DFT results

- AuAlS$_{2}$ (P4$_{2}$/m), (101) slab, 12.5-Å-thick slab: mTASK electron affinity χ 2.7 eV
- ordered Cd$_{0.875}$Zn$_{0.125}$Se (Cm), neutral selenium vacancy (site 2 of 8), 32-atom simulation cell: r²SCAN computed largest gap near E$_{F}$ 1.532 eV, computed energy separation between the highest filled and lowest empty states 1.532 eV
- ScZr5Ru4 (P4/mmm): HSE computed band gap 0.0 eV
- ordered SiS$_{0.5}$Se$_{1.5}$ (Cm), antimony substitutional on silicon, 12.5% Sb doping: r²SCAN+D3(BJ)-ATM (remark: doubtful: the k-mesh, or the interpolation on it, may be too coarse) total spin moment per cell 0.333 μ_B, largest on-site spin moment 0.081 μ_B